| crystal | symmetry | case | method | optical absorption coefficient at 589 nm (HSE06 bands) [per μm] | electronic dielectric constant ε∞ (HSE06, IPA) | HSE06 Abbe number |
|---|---|---|---|---|---|---|
| ordered Cu2MgHf0.5Ti0.5O4 | C2 | wavelength: 589 | HSE06 with independent particles | 0 | 4.55 | 11.2 |